DFT results

Zn7Al2O14H14Br6F4 (space group P-1); r2SCAN+rVV10; shear modulus: 11 GPa; Young modulus: 30 GPa
As2Cl2Zn(0001) (space group R-3m); r2SCAN+rVV10; E_surf: 0.1 J m⁻²
Al9Ga6Ho2Mg3 (space group R-3m); DFT (r2SCAN); mass per unit volume: 4.92 g/cc; decomposition energy ΔEd (compound minus competing phases): 66 meV per atom; Fermi-level density of states: 0.34 per eV per atom
Ag4Br (space group Cmcm); DFT (r2SCAN); principal plasma energy ratio ħω_p,mid/ħω_p,max: 0.89; integrated solar absorptance A_sol of an optically flat surface: 42 %; T_vis (daylight, 10 nm thick film): 34 %; plasmonic quality factor −ε1/ε2 at 633 nm: 0.00; reflectivity at 633 nm: 54 %; ΔR between polarizations at 633 nm: 5 points